{"compound": "orthorhombic FeTmO3", "method": "HSEsol", "remark": "4f levels left out", "computed band gap [eV]": 3.5}